Calculated properties

- amorphous In-Ga mixed oxide with a molar In-to-Ga ratio of 2:1, Ga atom (with a share of the trapped electrons; neighbours O at 1.89, 1.91, 2.08 and 2.08 Å; nearest metal In at 2.66 Å; 1.85 Å from the defect) at an O vacancy (charge 0; the missing O was bonded to 1 In and 2 Ga; nearest metals In at 1.8 Å, Ga at 1.8 Å, Ga at 2.7 Å, Ga at 3.0 Å and In at 3.6 Å): r²SCAN (remark: a learned potential made the glass; the structure isn't a minimum in HSE06; it may ionize in a larger cell) change in s-orbital occupation in the atomic sphere relative to the same atom in the defect-free structure 0.08
- the aqueous cleavage of the Si-O bond of Si(OH)F2-OSiH3 (a cluster model of SiO2) by HF, no further explicit waters, etchant at 1 mol/L, associative path: ωB97M-V/C-PCM//B3LYP-D4 (remark: this method missed its lab check) Gibbs free energy barrier at 25 °C (largest rise from the reactants or any preceding minimum) 101.0 kJ/mol, lg(k/s⁻¹) per bond from Eyring theory at 25 °C and c(etchant) = 1 mol/L -4.9
- orthorhombic NiSi [Pnma], substrate-free layer, 3 nm thick, parallel to the (010) plane, 18 atomic layers, with 3.5 H atoms/nm² adsorbed in an ordered layer on the top face: r²SCAN perpendicular offset Δz of H above the highest-lying atom of the film 1.34 Å, shortest H(ads)–Si interatomic distance 1.49 Å
- aniline adsorbed on fluorinated α-Al2O3(0001), with 5.1 terminal F and 5.1 bridging F per nm², coverage 0.73 per nm², intact: r²SCAN+rVV10 Q_Bader(adsorbate), net 0.07 e, vacuum-level change caused by the adsorbate -1.40 eV
- h-BN [P63/mmc], Si on B's site next to Si on B's site, at the measured lattice, charge +1, spin 1/2, about C1 symmetry, nucleus: Si with 3 N at 1.69 to 1.71 Å, part of the defect and with the most spin: HSE (remark: the isotropic part lacks core polarization) smallest-magnitude principal value of the ²⁹Si hyperfine tensor -808 MHz, median-magnitude eigenvalue of A(²⁹Si) -809 MHz, ²⁹Si HF tensor principal value A_ii (largest in magnitude) -994 MHz
- SiO2 on Si(001), Si dangling bond (backed by three Si, a centre of the Pb family) near the interface, 0.9 Å into the Si from interface 1, total charge 0, reaction: Si• + H2 → Si-H + H: r²SCAN+rVV10 (remark: one path at one site in one model; the released atom ends up bonded, not free; the products have a lower arrangement; the same calculation in HSE06 missed its lab check) formation energy of the final state from the neutral dangling bond and gas-phase H2 0.19 eV
- clean (0001) surface of cobalt, band of the Mo-O stretch of O bonded to two Co and Mo (one mode per cell) at the reacting site after the step MoO2Cl2 → MoOCl2* + O*, 0.8 nm² cell: r²SCAN+rVV10 (remark: the product may have lower forms) mean bond distance of the stretching bonds 1.801 Å, longitudinal Cartesian force constant between the bonded atoms 24.8 eV/Å²
- hexagonal Ru [P6_3/mmc], C_i–S_Ru defect pair, 96-site supercell, 4.73 Å apart, sharing no host neighbours, C beside 6 Ru: PBEsol on rescaled r²SCAN geometries (remark: not checked against measurements; the interaction reaches far, so further shells and periodic images may matter) binding energy of the complex (positive if association is favoured) 0.184 eV